Calculated properties

According to r2SCAN on HSE06 geometries, Zn_Si in zincblende SiC (3C polytype, charge -1, spin 1/2, about C3v symmetry, nucleus: Si with 4 C at 1.86 to 1.90 Å, 1.86 Å from the atom with the most spin, mean of 3 alike) (remark: the isotropic part lacks core polarization) has an isotropic ²⁹Si hyperfine coupling a of 23.3 MHz and an axial ²⁹Si hyperfine coupling b (A∥ = a + 2b) of 0.50 MHz.